Q: What does rev-vdW-DF2//r2SCAN+rVV10 give for the reaction NH3 → NH2* + H* (dissociative adsorption) on uncovered Ge(100)-p(2×2) with buckled surface dimers (surface cell area 1.28 nm²) (remark: r2SCAN+rVV10 missed its lab check on barriers)?
A: The activation barrier (from the adsorbed state) is 1.23 eV, the transition-state energy (relative to the separated reactants) is 0.23 eV and the reverse barrier is 0.72 eV.

Q: What does r2SCAN+rVV10 give for the reaction O-H* + Si(OEt)4 + MeNH2 → O-Si(OEt)3* + EtOH + MeNH2 (first ligand exchange) on α-cristobalite SiO2(101) with 4.9 single silanols per nm² (1.63 nm² cell) (remark: this method missed its lab check on barriers)?
A: The activation barrier (from the adsorbed state) is 0.65 eV, the transition-state energy (relative to the separated reactants) is -1.50 eV, the reverse barrier (from the adsorbed products) is 0.99 eV and the overall barrier (largest rise from any state to a later one, desorption included) is 1.72 eV.

Task: estimate the r2SCAN+rVV10 result for the reaction Si-H* + Si(OEt)4 → Si-OEt* + SiH(OEt)3 (ligand's swap with surface hydrogen) on Si(100)-(2×1):H (one H per dimer atom) (1.18 nm² surface cell) (remark: not checked against measurements; a lower path may exist).
Answer: activation barrier (from the adsorbed state) 1.37 eV, transition-state energy (relative to the separated reactants) 0.79 eV, reverse barrier (from the adsorbed products) 0.85 eV and overall barrier (largest rise from any state to a later one, desorption included) 1.37 eV

Task: estimate the rev-vdW-DF2//r2SCAN+rVV10 result for the etch step (*N)2(*NH)SiH + HF(g) + H2O(g) → (*N)2SiHF···*NH2 + H2O(g) (HF adding across the Si-N back bond (to *NH), with H2O as the proton's relay) on (0001) face of β-Si₃N₄ carrying 6.0 Si–H and 6.0 NH per nm² (1.50 nm² supercell) (remark: r2SCAN+rVV10 missed its lab check on barriers; a lower path may exist).
Answer: activation barrier (from the adsorbed state) 1.04 eV, transition-state energy (relative to the separated reactants) 0.11 eV and reverse barrier (from the adsorbed products) 0.41 eV